DFT results

At the r²SCAN on HSE06 geometries level, F on the O site paired with Cl on the O site (F_O–Cl_O) in sapphire (Al2O3) (charge +1, spin 1/2, about C1 symmetry, nucleus: Cl with 4 Al at 2.17 to 2.30 Å, part of the defect, 3.86 Å from the atom with the most spin) (remark: this charge is never the stable one; the isotropic part lacks core polarization; in a test radical the isotropic part was over 25% off the all-electron value) shows a ³⁵Cl isotropic hyperfine coupling constant of 37.0 MHz and an anisotropic ³⁵Cl hyperfine parameter b (A∥ = a + 2b) of 1.15 MHz.
According to HSE06, Cl on O's site next to a vacancy of O in monoclinic ZrO2 (P21/c) (charge 0, spin 1/2, on the O site with 3 Zr at a mean 2.09 Å and the O site with 3 Zr at a mean 2.09 Å, about C1 symmetry, nucleus: Cl with 4 Zr at 2.42 to 3.11 Å and 2 O at 2.69 to 2.71 Å, part of the defect, 2.42 Å from the atom with the most spin) (remark: the isotropic part lacks core polarization; in a test radical the isotropic part was over 25% off the all-electron value) has a ³⁵Cl isotropic hyperfine coupling constant of -2.15 MHz and an anisotropic ³⁵Cl hyperfine parameter b (A∥ = a + 2b) of 1.60 MHz.